Task: estimate the RPBE//rev-vdW-DF2 result for SiH2I2 on O-precovered (12.3 O/nm²) Ru/Si-terminated CsCl-type RuSi(110) (0.97 nm² of surface per periodic cell) (remark: the same calculation in rev-vdW-DF2 missed its lab check on clean surfaces; the surface itself rearranges; the layer rearranges into a lower form than its reference; it may split as it lands; the search may have missed a lower arrangement of the layer; may include a further rebuilding of the surface).
Answer: ΔE_ads (negative for stable adsorption) 0.34 eV

Task: estimate the RPBE//rev-vdW-DF2 result for Ir(hfac)(CO)2 adsorbed on Ir(211) precovered with 7.7 O per nm² (1.82 nm² cell, hfac: hexafluoroacetylacetonate) (remark: the same calculation in rev-vdW-DF2 missed its lab check on clean surfaces).
Answer: ΔE_ads (negative for stable adsorption) 1.00 eV

Q: What does RPBE//rev-vdW-DF2 give for F* on Al/Rh-terminated RhAl(110) with 5.9 Al(CH3)* per nm² (1.01 nm² of surface per periodic cell) (remark: the same calculation in rev-vdW-DF2 missed its lab check on clean surfaces; the surface itself rearranges)?
A: The ΔE_ads (negative for stable adsorption) is -4.65 eV and the coverage-induced change in adsorption energy from the clean surface (positive if weaker) is -0.35 eV.

Q: What does RPBE//rev-vdW-DF2 give for O3 on the (211) surface of rhodium precovered with 7.5 oxygen atoms per nm² (1.07 nm² of surface per periodic cell) (remark: the same calculation in rev-vdW-DF2 missed its lab check on clean surfaces; a stray imaginary mode, so a lower structure may lie near; an adsorbed state may be short-lived; it may split as it lands)?
A: The ΔE_ads (negative for stable adsorption) is -0.93 eV and the coverage-induced change in adsorption energy from the clean surface (positive if weaker) is 1.44 eV.